Calculations on a Cl atom (bonded to In, and to In of the surface) of intact adsorbed InCl3 on amorphous InGaZnO4 surface at a coverage of 6.9 OH per nm² (coverage = 0.86/nm2) with HSE06 ΔSCF on r²SCAN+rVV10 geometries (remark: its lab check passed, but had no case like this; one small patch, and a learned potential made the glass; the surface is metastable, as it has a lower form; partly dissociated, with a bond stretched by over 18%; a bond of the surface opens) yield a core-level Cl 2p3/2 binding energy (from the vacuum level of the adsorbate-free surface, calibrated to one measured line) of 203.68 eV.